compound & symmetry & case & functional & result \\
\hline
Ag2Cu3 & P4/nmm & Zn dopant on an Ag site (13-fold site), 1 in 16 & PBEsol & DOS near E_F (about ±0.4 eV) 0.295 states/eV per atom \\
Cs2Li4AsSb & Pmm2 & Zn substituting for Li (next to 1 As, 3 Li and 2 Sb), 1 in 16 & SevenNet-l3i5 (machine-learned potential) & substitutional energy 0.5 eV \\
Ga6AlP7 & R3m & Te dopant on a P site (site 3 of 7), 1 in 21 & HSE06 & calculated maximum bandgap in the neighbourhood of the Fermi energy 2.092 eV; calculated energy separation between the highest filled and lowest empty states 0.000 eV \\
Hf3Zr2Ge3 & P6_3/mcm & As dopant on a Ge site, 1 in 12 & PBEsol & DOS near E_F (about ±0.4 eV) 0.525 states/eV per atom \\